Simulation summary

When an In atom (bonded to 5 O; 3.46 Å from the defect) at an O vacancy holding one H (charge +1; as H on metal; the missing O was bonded to 1 In, 1 Ga and 1 Zn; nearest metals Ga at 1.9 Å, Zn at 2.3 Å, In at 2.6 Å, Zn at 3.0 Å and In at 3.5 Å) in amorphous In-Ga-Zn oxide (In:Ga:Zn = 4:2:3) is calculated with DFT (r2SCAN) (remark: not checked against measurements; a learned potential made the glass; without the cell's charged background, about 0.2 eV higher per unit of positive charge; with the core hole its sign may differ), the initial-state ΔBE(In 1s) vs. the In mean in the defect-free film is -0.09 eV and the initial-state ΔBE(In 1s) vs. the same atom without the defect is 0.02 eV.